Computed values

[r2SCAN on r2SCAN+rVV10 geometries] amorphous HfO2 with 6.7 F per nm², F atom (bonded to Hf of the surface) of reacted F2 (split into 2 × F (on Hf)), coverage 0.84 per nm² (remark: one small patch, and a learned potential made the glass; the surface is metastable, as it has a lower form; other products may be lower): Bader atomic charge q(F) in the electronic ground state = -0.70 e, F Bader charge (core-hole state, incl. hole charge) = 0.04 e, increase in the adsorbate's Bader electron population with the core hole (an overestimate of the charge transfer) = 0.27
[r2SCAN on r2SCAN+rVV10 geometries] bare wurtzite ZnO(10-10), F atom (in F5W; bonded to W, and to Zn of the surface) of the adsorbed product of the step WF6 → WF5* + F*, coverage 0.75 per nm² (remark: the product may have lower forms; less sure, as electrons probably drifted into a level that the hole pulls down): F Bader charge (core-hole state, incl. hole charge) = 0.00 e, increase in the adsorbate's Bader electron population with the core hole (an overestimate of the charge transfer) = 0.25
[r2SCAN on r2SCAN+rVV10 geometries] Si(111) with CH₃ chemisorbed on all top-layer Si atoms, one per atom, F atom (in ClF, which has no bond to the surface; bonded to Cl) of reacted ClF3 (split into ClF (with no bond to the surface), CH3F (with CH3 from the slab, with no bond to the surface) and F (on Si)), at a coverage of 0.87/nm² (remark: other products may be lower; less sure, as electrons probably drifted into a level that the hole pulls down; a charge-transfer final state, so the main line may lie higher): F Bader charge (core-hole state, incl. hole charge) = 0.06 e, increase in the adsorbate's Bader electron population with the core hole (an overestimate of the charge transfer) = 0.69